{"compound": "[In(CH2N5)2(OH)(H2O)3](aq)", "system": "distorted octahedral, singlet, ligand bound by 2 ring N; ligand, in any protonation state: 5-aminotetrazolate", "method": "B3LYP-D4/C-PCM with no outer waters", "bond distance d(O–H) for the H with the most positive atomic charge [angstrom]": 0.972, "ZPE [kJ/mol]": 510.5, "number of atoms directly bonded to the indium atom": 6}
{"compound": "[Sr(C6H6O7)(H2O)6](aq)", "system": "dodecahedral, singlet, ligand bound by 2 carboxyl O, protonated at alcohol O and carboxyl O; ligand, in any protonation state: citrate", "method": "B3LYP-D4/C-PCM with no outer waters", "bond distance d(O–H) for the H with the most positive atomic charge [angstrom]": 0.969, "ZPE [kJ/mol]": 706.8, "number of atoms directly bonded to the strontium atom": 8}